[TM] Cs₂Hg₃Ge₂S₈ (space group P1̄) (remark: doubtful: it includes the strain energy of another functional's geometry): E_form = -0.63 eV per atom
[DFT (PBEsol)] CsRb3Sc4S8 (space group R3m): E_form = -1.77 eV per atom
[PET-OMAD-S (machine-learned potential)] Ga₆NSbP₂As₂ (space group Pm): E_form = -0.20 eV per atom
[r²SCAN+rVV10] FeSi₂ (space group Cmce) (remark: doubtful: it includes the strain energy of another functional's geometry): E_form = -0.31 eV per atom; vs experimental value: formation enthalpy -19.4 kcal/mol (β-lebeauite, 298 K)
[DFT-LDA] Ag2SbS3 (space group Imm2) (remark: doubtful: it includes the strain energy of another functional's geometry): E_form = -0.13 eV per atom
[MACE-MPA-0 (machine-learned potential)] Zr₄CoAg (space group P4/mcc): E_form = -0.15 eV per atom
[DFT (PBEsol)] Zr4Cu4SiGe3As4 (space group I-42m): E_form = -0.67 eV per atom
[PET-MAD-S 1.6 (machine-learned potential)] Sn₂PbGe₂STe₄ (space group P1): E_form = -0.24 eV per atom